Sc impurity at the Sigma 11 (113) symmetric tilt boundary about [1$\bar{1}$0] in fcc Ir, solute concentration at the boundary of 1 atom/0.86 nm²
functional: r²SCAN
remark: not checked against measurements
free-surface segregation energy from a substitutional site in bulk Ir (negative if bound) (solute left where the cleavage finds it): -0.81 eV